Calculated properties

With DD-PBE0 on HSE06 geometries, we obtain for a gallium-on-zirconium substitution (Ga_Zr) in monoclinic ZrO2 (charge 0, spin 1/2, about C1 symmetry, nucleus: Zr with 7 O at 2.03 to 2.28 Å, 2.28 Å from the atom with the most spin) (remark: a lower, rearranged state exists; the isotropic part lacks core polarization) an axial hyperfine parameter b of ⁹¹Zr (defined by A∥ = a + 2b) of 0.58 MHz.